Calculations on TaNbCo$_5$Ni (P4/mmm) with DFT (LDA) yield a heat of formation of -0.31 eV/atom.
With SOGGA, we obtain for Mg3Pd4Ga2 (P-3m1) (-1.2% biaxial strain in the (0001) plane) (remark: doubtful) an E(ε) − E(0) of 3.512 meV/atom.
Calculations on TaNbW$_2$Co$_8$ (P3m1) (uniaxial strain ε = -1.5% along [1$\bar{1}$00]) with WC yield an electronic DOS in a window of about ±0.4 eV centered on the Fermi energy of 1.481 states/eV per atom.
Calculations on MgPb$_2$Hg$_2$Te$_5$ (Imm2) with TPSS (remark: doubtful) yield a conduction-band effective mass of 0.44 m₀.
With mBJ, we obtain for Cu$_2$InGaS$_4$ (I$\bar{4}$2m) (6 GPa) a hole effective mass (harmonic mean over directions) of 0.675 m₀.
Calculations on K$_2$TiN$_2$ (P$\bar{3}$m1) (-1.2% isotropic strain within the (0001) plane) with DFT-r2SCAN yield an electronic DOS in a window of about ±0.2 eV centered on the Fermi energy of 0.438 states/eV per atom, an E(ε) − E(0) of 3.199 meV/atom and an avg. in-plane stress (+ = tension) of -2.325 GPa.
With DFT-r2SCAN, we obtain for Ba$_2$NiCu$_3$Si$_2$ (P3m1) a bulk modulus B of 68 GPa.
With DFT-HSE06, we obtain for Ge2SiN4 (I-42d) (+2% uniaxial strain along [001], other dimensions held) a theoretical band-gap energy of 4.16 eV.
With DFT-r2SCAN, we obtain for V$_6$C$_3$O (R3) an electronic DOS in a window of about ±0.2 eV centered on the Fermi energy of 0.488 states/eV per atom.
With rev-vdW-DF2, we obtain for TiNbMo2S8 (P-6m2) (on the lattice of ZrNbMo2S8) an electronic DOS in a window of about ±0.4 eV centered on the Fermi energy of 0.351 states/eV per atom.
Calculations on NaLiV$_2$S$_4$ (P$\bar{3}$m1) with r2SCAN+D3(BJ) yield a theoretical band-gap energy of 0.52 eV.
Calculations on C$_3$S$_8$ (P$\bar{1}$) with DFT (LDA) yield a theoretical direct gap E$_g$,dir of 1.335 eV.
Calculations on HfMnC (P$\bar{6}$2m) (-0.8% isotropic strain within the (0001) plane) with PET-OMat-S (machine-learned potential) yield a volume per atom of 11.1 Å³/atom.
With DFT-r2SCAN, we obtain for CsCdAlP2 (C2/m) a conduction-band effective mass of 0.23 m₀.
With DFT-r2SCAN, we obtain for Rb$_2$K$_2$CdP$_2$ (R$\bar{3}$m) a volume per atom of 38.3 Å³/atom.
Calculations on Na$_3$SiTe$_3$ (C2/m) with DFT-PBEsol yield a one-third of the trace of the high-frequency dielectric tensor of 6.625, a static refractive index n(0) averaged over directions of 2.574 and a lowest zone-center optical phonon frequency (negative if imaginary) of -25.35 cm⁻¹.
With PET-OMat-S (machine-learned potential), we obtain for Ba$_2$Ir$_3$Pt (Cm) a volume per atom of 21.2 Å³/atom.
With G0W0+BSE, we obtain for ZnAl2O4 spinel (Fd-3m) (+3.6% biaxial strain in the (111) plane) a refractive index at λ = 589 nm from the Bethe–Salpeter equation of 1.811. As measured, unstrained ZnAl2O4 (gahnite, Fd-3m) has a refractive index of 1.82 (at 589 nm, natural mineral).
Calculations on Ag2SrO2 (P-3m1) (on the lattice of Na2SrO2) with DFT-PBEsol yield an elastic constant C$_{33}$ of 127.2 GPa, an elastic constant C$_{44}$ of 47.15 GPa, a Poisson's ratio (Voigt–Reuss–Hill average) of 0.367, an aggregate compressional wave velocity V$_P$ of 4.545 km s⁻¹, a polycrystalline shear wave velocity of 2.082 km s⁻¹ and a Debye temperature derived from elastic moduli of 282.9 K.
With PBEsol+D3, we obtain for Rb2LiAuH6 (I4/mmm) (+1% uniaxial strain along [100]) (remark: doubtful) a conduction-band effective mass of 0.89 m₀.
Calculations on P$_2$O$_3$ (Cmc2$_1$) with DFT-r2SCAN yield a heat of formation of -1.62 eV/atom. When P4O6 (P21/m) is measured, the formation enthalpy is -1640.1 kJ/mol (298 K).
With DFT-HSE06, we obtain for Sr$_6$Ca$_6$SnSi$_5$ (P$\bar{6}$) (-1.5% isotropic strain within the (0001) plane) a theoretical direct gap E$_g$,dir of 0.417 eV.
With TM, we obtain for CsHg$_2$GaTe$_4$ (I222) a hole effective mass (harmonic mean over directions) of 0.739 m₀.
Calculations on Pd$_8$Te (I4/mmm) (under uniaxial strain of +2.25% in the [110] direction, other dimensions fixed) with BEEF-vdW yield an electronic DOS in a window of about ±0.2 eV centered on the Fermi energy of 1.069 states/eV per atom.